Calculated properties

r²SCAN+SOC predicts that the (11-20) surface of InAuCuBi (P3m1) (8.7 Å film) (remark: doubtful: it includes the strain energy of another functional's geometry) has an E_surf of 0.68 J m-2.

PBEsol gives a Fe2Co2Al(0001) slab (R-3m) (12.3 Å film) an E_surf of 2.81 J m-2.

PET-OMat-S (machine-learned potential) predicts that the (100) surface of La2RuZn4 (P4/nmm) (3.5 Å film) has an E_surf of 1.02 J m-2.

r²SCAN+rVV10 predicts that a Sc5MnCu4(110) slab (P4/mmm) (6.7 Å film) has an E_surf of 1.54 J m-2.

MACE-MPA-0+D3(BJ) (machine-learned potential) predicts that an yttrium scandate(10-11) slab (R-3) (4.5 Å film) has an E_surf of 1.66 J m-2.

HSE06 gives a TaSi(001) slab (P2_13) (7.5 Å film) (remark: doubtful: it includes the strain energy of another functional's geometry) an E_surf of 2.44 J m-2.

PBEsol gives a La5Ag4Cu(101) slab (P4/mmm) (14.5 Å film) an E_surf of 0.99 J m-2.

PET-MAD-S 1.6 (machine-learned potential) predicts that a Zr3Pt2AuAl3(10-10) slab (P-62m) (17.7 Å film) has an E_surf of 2.11 J m-2.

MS-PBEl predicts that the (100) surface of Ru4Ni3 (C2/m) (8.5 Å film) (remark: doubtful: it includes the strain energy of another functional's geometry) has an E_surf of 3.01 J m-2.

r2SCAN gives a Ba2Pt3Zn6(10-10) slab (P-62m) (13.5 Å film) an E_surf of 0.71 J m-2.

r²SCAN+D3(BJ) gives a Hg3STe2(010) slab (Cmc2_1) (11.5 Å film) an E_surf of 0.25 J m-2.

r2SCAN predicts that a GdZnAsO(100) slab (P4/nmm) (5.9 Å film) has an E_surf of 1.11 J m-2.

PBEsol predicts that a Ru2Co2NiAl5(11-20) slab (R-3m) (4.1 Å film) has an E_surf of 2.48 J m-2.

PBEsol gives a TaRh4Al5(110) slab (P4/mmm) (6.2 Å film) an E_surf of 2.19 J m-2.

PET-MAD-S 1.6 (machine-learned potential) gives a SrPb2F6(001) slab (Immm) (12.4 Å film) an E_surf of 0.36 J m-2.

r2SCAN gives the (001) surface of Rh2Ga5 (C2/c) (7.1 Å film) (remark: doubtful: it includes the strain energy of another functional's geometry) an E_surf of 0.99 J m-2.

rev-vdW-DF2 predicts that a HfMoGe(100) slab (Pnma) (10.4 Å film) (remark: doubtful: it includes the strain energy of another functional's geometry) has an E_surf of 2.89 J m-2.

r²SCAN+SOC predicts that a NbW4(110) slab (C2/m) (12.7 Å film) has an E_surf of 3.72 J m-2.

PBEsol predicts that an Ag2Cu7(100) slab (C2/m) (20.8 Å film) has an E_surf of 1.51 J m-2.

r2SCAN gives a RbK2I3(11-20) slab (P-3m1) (12.6 Å film) an E_surf of 0.20 J m-2.

HSE06 predicts that a Ti3Nb(010) slab (Amm2) (9.5 Å film) (remark: doubtful: it includes the strain energy of another functional's geometry) has an E_surf of 1.90 J m-2.

HSE06 predicts that the (001) surface of PtCuAl4 (C2/m) (14.1 Å film) (remark: doubtful: it includes the strain energy of another functional's geometry) has an E_surf of 1.86 J m-2.

PET-OMAD-S (machine-learned potential) gives a Rb2HOBr(010) slab (P2_1/m) (8.8 Å film) an E_surf of 0.21 J m-2.

r²SCAN+D3(BJ)-ATM predicts that a Ti2Nb3N5(001) slab (C2/m) (19.4 Å film) has an E_surf of 2.19 J m-2.

PBEsol gives a KCuS(001) slab (Pnma) (6.2 Å film) an E_surf of 0.19 J m-2.

MACE-MPA-0 (machine-learned potential) gives a monoclinic Cu2SiS3(010) slab (16.6 Å film) an E_surf of 0.42 J m-2.

MACE-MPA-0 (machine-learned potential) predicts that a ZnInNO(100) slab (Pca2_1) (14.7 Å film) has an E_surf of 1.06 J m-2.

HSE06 predicts that a Zr2Zn3(100) slab (Fdd2) (9.3 Å film) (remark: doubtful: it includes the strain energy of another functional's geometry) has an E_surf of 1.81 J m-2.

PBEsol gives a Zr3CoNi2Al3(10-10) slab (P-62m) (11.7 Å film) an E_surf of 2.28 J m-2.

PET-MAD-S 1.6 (machine-learned potential) predicts that a Ta2CN(11-20) slab (P3m1) (8.1 Å film) has an E_surf of 1.88 J m-2.

HSE06 predicts that an In5Al(010) slab (Cmmm) (13.2 Å film) (remark: doubtful: it includes the strain energy of another functional's geometry) has an E_surf of 0.42 J m-2.

SevenNet-l3i5 (machine-learned potential) predicts that a W5Ag(010) slab (Cmmm) (13.9 Å film) has an E_surf of 5.48 J m-2.